- β-ZrF4(100), reaction Zr* + TMEDA(g) → Zr(TMEDA)* (TMEDA = tetramethylethylenediamine) at a top Zr atom (originally bonded to 6 F), 1.54 nm² cell: ωB97M-V//r²SCAN+rVV10 (remark: not checked against measurements) reaction energy ΔE for taking up the ligand -2.19 eV